Simulation summary

Formula	System	Theory	Remark	Result
O vacancy whose neighbors include 2 N in place of 2 O, near the interface of a-Al<sub>2</sub>O<sub>3</sub> on a-InGaZn<sub>4</sub>O<sub>7</sub>	0.1 Å into the a-Al<sub>2</sub>O<sub>3</sub> from interface 1	r2SCAN	one site in one model; a lower electronic state wasn't relaxed; the defect moves or rebonds away from this site; includes a wider rearrangement of the stack; the same calculation in HSE06 missed its lab check	E(+4/+3) − E<sub>V</sub>, with E<sub>V</sub> of amorphous InGaZn<sub>4</sub>O<sub>7</sub> 0.49 eV
an O vacancy with added H near the interface of amorphous HfO2 on amorphous InGaZn4O7	1.8 Å into the amorphous HfO2 from interface 1	HISS	one site in one model; a metastable level in HSE06; includes a wider rearrangement of the stack; the same calculation in HSE06 missed its lab check	E(+2/+1) − E<sub>V</sub>, with E<sub>V</sub> of amorphous InGaZn<sub>4</sub>O<sub>7</sub> 1.74 eV